DFT results

Q: What does TASK on r2SCAN geometries give for diamond-cubic Si (Fd-3m) with 3.12% of its atoms replaced by Be (1.5×10²¹ cm⁻³) (periodic charge-neutral doping, pristine r2SCAN lattice constants, SOC not included) (remark: not checked against measurements)?
A: The impurity potential seen by holes 0.32 eV from E_V at a crystal momentum transfer of 0.82 Å⁻¹ (rms matrix element × V_cell) is 140 eV Å³.

Q: What does TASK on r2SCAN geometries give for Cd-substituted InAlP₂ (P-4m2, 12.5% of the In sublattice, dopant concentration 1.4×10²¹ cm⁻³) (chemically ordered alloy, periodic neutral impurities, r2SCAN lattice of the undoped host, spin-orbit coupling neglected) (remark: not checked against measurements)?
A: The impurity potential seen by holes 0.21 eV from E_V at a crystal momentum transfer of 0.78 Å⁻¹ (rms matrix element × V_cell) is 84 eV Å³.

Q: What does r2SCAN give for diamond-structure Ge (Fd-3m) in which Be replaces 0.781% of the atoms (N_Be = 3.4×10²⁰ cm⁻³) (periodic dopants in the neutral charge state, undoped r2SCAN lattice vectors, spin-orbit effects omitted, bottom of the conduction band taken at L) (remark: not checked against measurements)?
A: The impurity potential seen by holes 0.28 eV from E_V at a crystal momentum transfer of 0.48 Å⁻¹ (rms matrix element × V_cell) is 71 eV Å³.

Q: What does r2SCAN give for InSb:C (F-43m, N_C = 9.0×10²⁰ cm⁻³, 6.25% of Sb sites) (neutral dopants in a periodic supercell, lattice constants fixed at the undoped r2SCAN+rVV10 values, without SOC) (remark: not checked against measurements; the doped cell's gap is inverted)?
A: The impurity potential seen by holes 0.27 eV from E_V at a crystal momentum transfer of 0.68 Å⁻¹ (rms matrix element × V_cell) is 90 eV Å³.